First-principles data

face-centered cubic iridium, (111) in-plane biaxial strain of -0.8% / vdW-DF2 / resistivity times mean free path, ρλ (in the basal plane): 3.920 10⁻¹⁶ Ω m² / resistivity times mean free path, ρλ (along c): 3.854 10⁻¹⁶ Ω m² / energy relative to the unstrained cell: 3.707 meV/atom / mean in-plane stress, positive in tension: -4.745 GPa
body-centered cubic elemental tantalum, uniaxial strain ε = +1.2% along [111] / PBEsol / resistivity times mean free path, ρλ (in the basal plane): 4.138 10⁻¹⁶ Ω m² / resistivity times mean free path, ρλ (along c): 4.104 10⁻¹⁶ Ω m² / energy relative to the unstrained cell: 1.405 meV/atom / uniaxial stress, positive in tension: 2.223 GPa
rhombohedral NiYSi<sub>2</sub> in R-3m, No. 166 / r2SCAN+rVV10 / resistivity times mean free path, ρλ (in the basal plane): 15.01 10⁻¹⁶ Ω m² / resistivity times mean free path, ρλ (along c): 17.27 10⁻¹⁶ Ω m²
tetragonal SnPd<sub>2</sub>Au in I-4m2, No. 119, cell parameters taken from AuAg<sub>2</sub>Sn / r²SCAN / resistivity times mean free path, ρλ (in the basal plane): 9.099 10⁻¹⁶ Ω m² / resistivity times mean free path, ρλ (along c): 9.445 10⁻¹⁶ Ω m²
rhombohedral AlZnNiLa in R3m, No. 160 / r²SCAN / resistivity times mean free path, ρλ (in the basal plane): 13.19 10⁻¹⁶ Ω m² / resistivity times mean free path, ρλ (along c): 18.20 10⁻¹⁶ Ω m²
Zr2TaRh in P4/mmm / PBEsol / resistivity times mean free path, ρλ (in the basal plane): 8.301 10⁻¹⁶ Ω m² / resistivity times mean free path, ρλ (along c): 13.75 10⁻¹⁶ Ω m²
rhombohedral SnNaS<sub>2</sub> in R-3m, No. 166 / r²SCAN / resistivity times mean free path, ρλ (in the basal plane): 16.59 10⁻¹⁶ Ω m² / resistivity times mean free path, ρλ (along c): 38.98 10⁻¹⁶ Ω m²
LaZn2Ga3 in P6/mmm / PBEsol / resistivity times mean free path, ρλ (in the basal plane): 11.09 10⁻¹⁶ Ω m² / resistivity times mean free path, ρλ (along c): 11.29 10⁻¹⁶ Ω m² / Poisson's ratio (Hill average): 0.316 / longitudinal speed of sound in a polycrystal: 4.104 km/s / transverse speed of sound in a polycrystal: 2.130 km/s / elastic Debye temperature: 268.6 K
tetragonal TiNbN in P4/nmm, No. 129 / PBEsol / resistivity times mean free path, ρλ (in the basal plane): 8.889 10⁻¹⁶ Ω m² / resistivity times mean free path, ρλ (along c): 82.44 10⁻¹⁶ Ω m² / Poisson's ratio (Hill average): 0.309 / longitudinal speed of sound in a polycrystal: 7.088 km/s / transverse speed of sound in a polycrystal: 3.729 km/s / elastic Debye temperature: 531.9 K
rhombohedral ZrNbCN in R3m, No. 160 / PBEsol / resistivity times mean free path, ρλ (in the basal plane): 8.031 10⁻¹⁶ Ω m² / resistivity times mean free path, ρλ (along c): 12.88 10⁻¹⁶ Ω m²
rhombohedral NbHfC in R3m, No. 160, cell parameters taken from TiNbC / SOGGA / resistivity times mean free path, ρλ (in the basal plane): 10.79 10⁻¹⁶ Ω m² / resistivity times mean free path, ρλ (along c): 8.255 10⁻¹⁶ Ω m²
tetragonal NiTa in P4/nmm, No. 129, cell parameters taken from TaPd / PBEsol / resistivity times mean free path, ρλ (in the basal plane): 10.09 10⁻¹⁶ Ω m² / resistivity times mean free path, ρλ (along c): 16.32 10⁻¹⁶ Ω m²
ZrRh2 in P63/mmc / PBEsol / resistivity times mean free path, ρλ (in the basal plane): 23.66 10⁻¹⁶ Ω m² / resistivity times mean free path, ρλ (along c): 9.828 10⁻¹⁶ Ω m² / Poisson's ratio (Hill average): 0.365 / longitudinal speed of sound in a polycrystal: 5.298 km/s / transverse speed of sound in a polycrystal: 2.440 km/s / elastic Debye temperature: 326.6 K
tetragonal Sn<sub>3</sub>IrCa in I4mm, No. 107 / PBEsol / resistivity times mean free path, ρλ (in the basal plane): 27.13 10⁻¹⁶ Ω m² / resistivity times mean free path, ρλ (along c): 16.33 10⁻¹⁶ Ω m² / Poisson's ratio (Hill average): 0.412 / longitudinal speed of sound in a polycrystal: 3.506 km/s / transverse speed of sound in a polycrystal: 1.354 km/s / elastic Debye temperature: 156.9 K
tetragonal CsO2 in I4/mmm / WC / resistivity times mean free path, ρλ (in the basal plane): 21.17 10⁻¹⁶ Ω m² / resistivity times mean free path, ρλ (along c): 7.836 10⁻¹⁶ Ω m²
tetragonal ZnInZr<sub>2</sub> in P4/mmm, No. 123 / r²SCAN / resistivity times mean free path, ρλ (in the basal plane): 11.95 10⁻¹⁶ Ω m²
tetragonal Pt<sub>2</sub>Ti in I4/mmm, No. 139, cell parameters taken from HfPt<sub>2</sub> / PBEsol / resistivity times mean free path, ρλ (in the basal plane): 11.32 10⁻¹⁶ Ω m² / resistivity times mean free path, ρλ (along c): 17.86 10⁻¹⁶ Ω m²
tetragonal W<sub>3</sub>Ge in P4/mmm, No. 123 / PBEsol / resistivity times mean free path, ρλ (in the basal plane): 7.656 10⁻¹⁶ Ω m² / resistivity times mean free path, ρλ (along c): 5.966 10⁻¹⁶ Ω m²
Ti2Zn in P63/mmc / PBEsol / resistivity times mean free path, ρλ (in the basal plane): 12.07 10⁻¹⁶ Ω m² / resistivity times mean free path, ρλ (along c): 5.753 10⁻¹⁶ Ω m² / Poisson's ratio (Hill average): 0.323 / longitudinal speed of sound in a polycrystal: 5.720 km/s / transverse speed of sound in a polycrystal: 2.926 km/s / elastic Debye temperature: 391.0 K
BaRuIrAs2 in I-4m2 / PBEsol / resistivity times mean free path, ρλ (in the basal plane): 17.55 10⁻¹⁶ Ω m² / resistivity times mean free path, ρλ (along c): 25.30 10⁻¹⁶ Ω m² / Poisson's ratio (Hill average): 0.282 / longitudinal speed of sound in a polycrystal: 4.078 km/s / transverse speed of sound in a polycrystal: 2.246 km/s / elastic Debye temperature: 270.7 K
hcp metallic silver in P6<sub>3</sub>/mmc, No. 194 / PBEsol / resistivity times mean free path, ρλ (in the basal plane): 8.045 10⁻¹⁶ Ω m² / resistivity times mean free path, ρλ (along c): 8.666 10⁻¹⁶ Ω m²
tetragonal Cu<sub>2</sub>MgB<sub>2</sub> in I4/mmm, No. 139 / r²SCAN (remark: doubtful: two programs disagree under PBEsol) / resistivity times mean free path, ρλ (in the basal plane): 11.87 10⁻¹⁶ Ω m²
fcc Ca in Fm-3m, -1.5% uniaxial strain along [111] / SCAN / resistivity times mean free path, ρλ (in the basal plane): 12.87 10⁻¹⁶ Ω m² / resistivity times mean free path, ρλ (along c): 11.82 10⁻¹⁶ Ω m²
trigonal Ag<sub>2</sub>LaSrP<sub>2</sub> in P-3m1, No. 164 / PBEsol / resistivity times mean free path, ρλ (in the basal plane): 24.05 10⁻¹⁶ Ω m² / resistivity times mean free path, ρλ (along c): 66.58 10⁻¹⁶ Ω m² / Poisson's ratio (Hill average): 0.268 / longitudinal speed of sound in a polycrystal: 4.576 km/s / transverse speed of sound in a polycrystal: 2.575 km/s / elastic Debye temperature: 303.8 K
tetragonal rhodium aluminide in P4/mmm, No. 123, cell parameters taken from AgAl / r²SCAN / resistivity times mean free path, ρλ (in the basal plane): 10.30 10⁻¹⁶ Ω m² / resistivity times mean free path, ρλ (along c): 6.479 10⁻¹⁶ Ω m²
Ti2CSn in R-3m / PBEsol / resistivity times mean free path, ρλ (in the basal plane): 10.10 10⁻¹⁶ Ω m² / resistivity times mean free path, ρλ (along c): 19.08 10⁻¹⁶ Ω m²
rhombohedral GaNiIrBa in R3m, No. 160 / r2SCAN+rVV10 / resistivity times mean free path, ρλ (in the basal plane): 28.06 10⁻¹⁶ Ω m² / resistivity times mean free path, ρλ (along c): 93.59 10⁻¹⁶ Ω m²
rhombohedral Al<sub>3</sub>PtLu<sub>2</sub> in R-3m, No. 166 / PBEsol / resistivity times mean free path, ρλ (in the basal plane): 13.47 10⁻¹⁶ Ω m² / resistivity times mean free path, ρλ (along c): 11.15 10⁻¹⁶ Ω m² / Poisson's ratio (Hill average): 0.252 / longitudinal speed of sound in a polycrystal: 4.585 km/s / transverse speed of sound in a polycrystal: 2.640 km/s / elastic Debye temperature: 332.4 K
tetragonal GaAg<sub>2</sub>Zr in I4/mmm, No. 139 / r²SCAN / resistivity times mean free path, ρλ (in the basal plane): 15.75 10⁻¹⁶ Ω m² / resistivity times mean free path, ρλ (along c): 11.48 10⁻¹⁶ Ω m²
tetragonal NbAsP in P4/nmm, No. 129 / PBEsol / resistivity times mean free path, ρλ (in the basal plane): 11.03 10⁻¹⁶ Ω m² / resistivity times mean free path, ρλ (along c): 19.37 10⁻¹⁶ Ω m² / Poisson's ratio (Hill average): 0.300 / longitudinal speed of sound in a polycrystal: 5.977 km/s / transverse speed of sound in a polycrystal: 3.196 km/s / elastic Debye temperature: 423.4 K
EuGe2-type barium silicide, under 6 GPa / PBEsol / resistivity times mean free path, ρλ (in the basal plane): 15.51 10⁻¹⁶ Ω m² / resistivity times mean free path, ρλ (along c): 24.07 10⁻¹⁶ Ω m²
AgZrPd2 in P4/mmm, on the lattice of MgZrPd2 / PBEsol / resistivity times mean free path, ρλ (in the basal plane): 11.80 10⁻¹⁶ Ω m² / resistivity times mean free path, ρλ (along c): 8.890 10⁻¹⁶ Ω m²